P on Si's site with added H near the interface of Al2O3 on Si(001), 3.2 Å into the Si from interface 1, the upper (001) face of Si against Al2O3 by HSE06 (remark: one site in one model; includes a wider rearrangement of the stack; the passivant doesn't stay bonded at the defect; not checked against measurements) => E_b (positive if bound) vs. H_i at a depth of 7.9 Å in Si, at E_F = E_v(Si) -0.23 eV, energy required to move the bound H to an interstitial site 7.9 Å into the Si when the Fermi level lies at mid-gap of Si 0.72 eV, energy released on capture of an interstitial H atom from 7.9 Å inside the Si (E_C − E_F = 0 in Si) 1.15 eV